Calculated properties

* low quartz (SiO2), defect pair of a N atom occupying an O lattice site and H in an interstitial position: r²SCAN (remark: N_O–H_i(-2) is lower with its parts further apart) (0/-2) transition level above the valence band 6.50 eV
* wurtzite GaN, Pt_i migration, neutral: CCSD(T) embedded in RPA+ (remark: this method missed its lab check) activation energy for migration in the (0 0 1) plane 1.12 eV
* AsO2 (space group Pc): r2SCAN+rVV10 rigid-layer exfoliation energy 44.2 meV Å⁻², center-to-center distance between adjacent layers in the bulk 4.88 angstrom, shortest interlayer contact 2.41 angstrom
* wurtzite AlN (space group P63mc), defect pair of a Ga atom occupying an Al lattice site and a Ti atom occupying an Al lattice site: r²SCAN E_bind for Ga_Al^{×} + Ti_Al^{•} -> (Ga_Al-Ti_Al)^{•} (energy released on pairing) 0.02 eV, E_bind for Ga_Al^{×} + Ti_Al^{×} -> (Ga_Al-Ti_Al)^{×} (energy released on pairing) 0.00 eV, E_bind for Ga_Al^{×} + Ti_Al′ -> (Ga_Al-Ti_Al)′ (energy released on pairing) -0.03 eV
* NbS4 (space group C2/c), F on S's site, site 8f at 0.23 0.31 0.76, in the growth that favours it most: r2SCAN+rVV10 with HSE06 band edges (remark: further charges may be stable) E_form (EF at midgap) 0.66 eV
* SbOF3 (space group P-1), excess electron self-trapped as a small polaron: r2SCAN+rVV10 trapping energy 0.56 eV, Ec − Et 2.45 eV, energy cost of the lattice distortion 1.89 eV, hopping energy barrier E_hop 0.55 eV
* brookite TiO2, Cl atom occupying an O lattice site, Wyckoff position 8c at (0.18, 0.51, 0.35): HSE (remark: further charges may be stable) (+1/0) donor level above the valence band 3.72 eV, (+1/0) donor level below the conduction band 0.15 eV
* γ-SrRh2As2, neutral As-site vacancy, As-rich limit: r²SCAN unrelaxed formation energy E_f 2.12 eV, total moment difference (final − initial) 0.0 μB
* Mg6GeO8 (space group Fm-3m), F on O's site, site 24e at 0.23 0 0, in the growth that favours it most: r2SCAN with HSE06 band edges E_form (EF at midgap) 0.46 eV
* Sr7Zr(BO3)6 (space group R-3), Al atom occupying a Zr lattice site: r2SCAN with HSE06 band edges (remark: further charges may be stable) emission FWHM at 300 K for electron capture in charge state 0 0.80 eV
* ZrV2Ga4 (space group I4/mmm), neutral Zr-site vacancy, Zr-rich limit: r²SCAN unrelaxed formation energy E_f 3.10 eV, total moment difference (final − initial) 0.0 μB
* SrCu(OH)4·H2O (space group P2/c), (100) surface, ending in half a plane of O over H and H: r²SCAN mean tensile surface stress (τ11 + τ22)/2 0.2 N/m
* cubic BN, defect pair of a C atom occupying a B lattice site and a N-site vacancy: HSE (remark: C_B–v_N(-2) can rearrange into a lower defect; the host may rearrange around C_B–v_N(-2); C_B–v_N can rearrange into a lower defect; shallow levels aren't counted) minimum stable charge -2 e
* Fe5Al6 (space group Immm), (001) surface, ending in Fe over 2 Al: r²SCAN Fe surface-atom displacement along the outward normal, referenced to the slab center -0.01 angstrom
* pyrite-type RuS2, As atom occupying a S lattice site: r2SCAN with HSE06 band edges (remark: further charges may be stable) (0/-1) acceptor level above the valence band 0.06 eV, (0/-1) acceptor level below the conduction band 1.68 eV
* SrGa4 (space group I4/mmm), (101) surface, ending in half a plane of Sr over Ga: r²SCAN Sr surface-atom displacement along the outward normal, referenced to the slab center -0.32 angstrom